First-principles data

Q: What does TASK on r2SCAN+rVV10 geometries give for (0001)-oriented wurtzite Al0.67Sc0.33N sandwiched between bottom W(110) and top Al(111) in short circuit (8 cation planes thick, ordered alloy with zigzag chains of the rarer cation, bcc W and fcc Al strained to fit the film, abrupt single-domain model, polarized away from the top interface) (remark: the same calculation in HSE06 missed its lab check; an electrode reconstructed)?
A: The n-type SBH (polarization away from the interface) is 1.32 eV, the Schottky barrier for electrons Φ_Bn (P toward the contact) is 1.86 eV, the Schottky barrier for holes Φ_Bp (P away from the contact) is 2.73 eV and the hole Schottky barrier height with polarization pointing toward the interface is 2.20 eV.

Task: estimate the r2SCAN+rVV10 result for a C atom (bonded to 3 H and N; one of 2 alike) of intact adsorbed SiMe3(NMe2) on adsorbate-free β-Si3N4(10-10) (coverage 0.76 × 10¹⁴ cm⁻²) (remark: a bond of the surface opens).
Answer: r(C-H) 1.09 Å, r(C-N) 1.50 Å and Δz above the uppermost heavy atom of the adsorbate-free surface 2.5 Å

Task: estimate the r2SCAN+rVV10//rev-vdW-DF2 result for HfNI3(ads) → HfI3(ads) + N(ads) on HfN(100) (Hf/N termination) (remark: this method puts whole depositions too far uphill).
Answer: reaction energy at infinite separation of the adsorbed species 2.76 eV

Q: What does HSE06 + one-dimensional multiphonon theory give for a substitutional Au impurity at the Ti site in antiferrodistortive SrTiO3 (N↑ − N↓ equivalent to 1 μB at q = -2 and 0 μB at q = -3) (remark: one charge is never the lowest (negative U); one vibration describes it poorly; depends on the cell's size; may include a distortion of the host itself; such values missed their lab check badly, and real capture can be far faster)?
A: The σ_n(T = 300 K) for direct multiphonon capture of an electron at a defect of charge -2 is 4.5e-19 cm², the σ_n(T = 150 K) for direct multiphonon capture of an electron at a defect of charge -2 is 3.7e-23 cm², the σ_n(T = 450 K) for direct multiphonon capture of an electron at a defect of charge -2 is 1.1e-17 cm², the electron capture coefficient C_n at 300 K by direct multiphonon capture, initial charge state -2 is 5.2e-12 cm³/s and the E_σ for electron capture near 300 K, initial charge state q = -2 is 0.25 eV.

Task: estimate the DFT (r2SCAN) result for a pair made of a substitutional La impurity at the Zr site and a substitutional Ta impurity at the Hf site in ordered Hf0.5Zr0.5O2 (space group Pc) (ordered phase of the alloy, minimum-energy defect configuration at each q) (remark: the supercell may bias an open shell's anisotropy; not checked against measurements).
Answer: lowest principal value of the force dipole tensor at defect charge q = -1, Fermi level at the top of the valence band (positive when it dilates the crystal) 10.8 eV, P_2 (principal elastic dipole components ordered P_1 ≤ P_2 ≤ P_3, positive = expansive), q = -1, E_F = E_VBM 17.2 eV and P_1 in the -1 charge state for E_F = E_v (elastic dipole principal values ordered P_1 ≥ P_2 ≥ P_3, positive for dilatation of the crystal) 21.9 eV

Q: What does DFT (r2SCAN) give for a Si dangling bond (backed by two Si and one O) with added O near the interface of HfO2/SiO2 on Si(001) (0.5 Å into the Si from interface 4, the lower (001) face of Si against SiO2) (remark: one site in one model; the site was built around H, so may be tight; a lower structure may be missing; not checked against measurements)?
A: The energy released on binding a free O atom, with the defect in charge state 0 both before and after is 5.88 eV.

Q: What does DFT-PBEsol give for the solute Mg on the (111) surface of Cu (space group Fm-3m) (unreconstructed, with the A step (close-packed, with a square microfacet), on the vicinal (557) surface with terraces 12.4 Å wide, one Mg per 7.6 Å of step, with Mg in place of a top-layer Cu atom at the step's foot)?
A: The height relative to the unrelaxed step edge is -1.62 Å, the lateral offset from the unrelaxed step edge toward the lower terrace is 1.59 Å and the shortest magnesium-copper distance is 2.53 Å.

Q: What does DFT (r2SCAN) give for a substitutional Ga impurity at the Zr site in monoclinic ZrO2 (spin-polarized, total moment 2 μB at charge state +1 and 1 μB at charge state 0, not the lowest-energy structure but a metastable one at charge state +1) (remark: the same atoms are lower as another defect; one charge would lose its carrier to a band; such energies were too low in their lab check)?
A: The vertical transition energy for radiative electron capture, initial charge state +1 is 3.48 eV.

Task: estimate the r2SCAN on HSE06 geometries result for S on Si's site next to S on Si's site in diamond cubic Si (space group Fd-3m) (charge +1, spin 1/2, about D3d symmetry, nucleus: S with 3 Si at 2.29 to 2.30 Å, part of the defect, 2.29 Å from the atom with the most spin, mean of 2 alike) (remark: probably depends on the cell's size; sensitive to the k-mesh; the isotropic part lacks core polarization).
Answer: ³³S hfcc a_iso 102 MHz and ³³S axial hyperfine coupling constant b (where A∥ = a + 2b) 1.06 MHz

Q: What does RPBE//r2SCAN+rVV10 give for the etch step *Ru + *Br → RuBr(g) (the Ru is an adatom, and takes Br from the terrace) on Ru(10-10) bearing 1.1 terrace Br per nm² (periodic surface cell, 0.92 nm² in area) (remark: not checked against measurements; another form of the site takes a further ligand with no barrier; its electronic state is in doubt; r2SCAN+rVV10's magnetism here may be an artefact; the open-shell product is less sure)?
A: The reaction energy with the separated products as the final state is 5.37 eV.

Task: estimate the rev-vdW-DF2 result for the Mo(NH)F4(a) + H(a) → Mo(NH)F3(a) + HF(a) step on a β-Mo2N(001) slab with both Mo and N in the terminating layer (remark: this method puts whole depositions too far uphill).
Answer: reaction energy at infinite separation of the adsorbed species 1.03 eV

Q: What does r2SCAN ΔSCF on r2SCAN+rVV10 geometries give for a surface Hf atom (bonded to 5 O and N, and to F of the adsorbate; 1.2 Å below the adsorbate-free surface's top heavy atom) beside intact adsorbed MoF6 on aminated m-HfO2(001) with 3.8 bridging NH2/nm² and 3.8 bridging OH/nm² (coverage 0.95 × 10¹⁴ cm⁻²) (remark: its lab check passed, but had no case like this; the surface is metastable, as it has a lower form; its calibration, in a metal, may not carry over; at best metastable, as a reacted form is lower; less sure for a transition metal in a compound)?
A: The binding energy E_b of the hafnium 4f7/2 level with respect to the vacuum level of the surface without adsorbates (calibrated to one measured line) is 20.67 eV.